Formula  Symmetry  Theory  Remark  D_calc [g/cm3]  experimental value
BaMgAuSn2  I-4m2, tetragonal  r²SCAN  -  7.21  -
PtPS  Pbcn  r²SCAN+rVV10  elastically unstable  7.70  -
MgZnSe2  P3m1, trigonal  r²SCAN  elastically unstable  4.57  -
V2NiGe  P4/mmm  r²SCAN  -  7.58  -
BaFeO3  Cmcm, orthorhombic  r²SCAN+U  -  5.94  BaFeO3 (perovskite type): density 6.303 g/cm³ (X-ray cell volume)
ZnSn2As3  Cc, monoclinic  r²SCAN+rVV10  elastically unstable  5.44  -
CrSO4  Cmcm, orthorhombic  r²SCAN+U  -  3.40  -
Zr2AuGa  P4/mmm, tetragonal  r²SCAN  -  9.81  -
Mg5Pd6Cu  Immm, orthorhombic  r²SCAN  elastically unstable  7.52  -
TiRhGe  Ima2  r²SCAN  -  8.28  -
BaSr3Ti4O12  I4mm, tetragonal  r²SCAN  -  5.34  -
NiPt2Zn  I4/mmm, tetragonal  r²SCAN  -  15.6  -
Zr4CoZn  P4/mcc, tetragonal  r²SCAN  elastically unstable  7.03  -
Mg2AuInSe4  I-42m, tetragonal  r²SCAN+rVV10  -  5.29  -
Ti4GeBi2  I4/mcm, tetragonal  r²SCAN  -  8.14  -
CaIr5P2  Immm, orthorhombic  r²SCAN  -  14.2  -
MnZrF6·5H2O  C2, monoclinic  r²SCAN+U+rVV10  -  2.74  -
Ga6AlSn  P4/mmm, tetragonal  r²SCAN  -  6.17  -
CuCoTe6  R-3, rhombohedral  r²SCAN  -  7.45  -
SrCuVSe3  P2_1/m, monoclinic  r²SCAN  -  5.49  -
Ag4BiF8  R-3m, rhombohedral  r²SCAN  elastically unstable  5.52  -
Mn2Ge2O7  C2/m, monoclinic  r²SCAN+U  elastically unstable  4.73  -
Ba2Sr3Zn7  P-62m, hexagonal  r²SCAN  -  4.52  -
CaYCuS3  Cmcm, orthorhombic  r²SCAN  elastically unstable  3.87  -
BaCu5In2  Immm, orthorhombic  r²SCAN  -  7.33  -
CeIr3  R-3m  r²SCAN  -  16.7  -
MgHfCo4  F-43m, cubic  r²SCAN  -  9.12  -
Sc3WO7  C222_1, orthorhombic  r²SCAN+U  -  5.69  -
CuMg2Ta2O8  C2/c  r²SCAN  elastically unstable  6.94  -
W3Te2Se2S2  P3m1, trigonal  r²SCAN+rVV10  -  8.66  -
Ag2SnSbS4  Pmn21  r²SCAN+rVV10  -  5.82  -
WMo2Te4Se2  P-6m2  r²SCAN+rVV10  -  7.81  -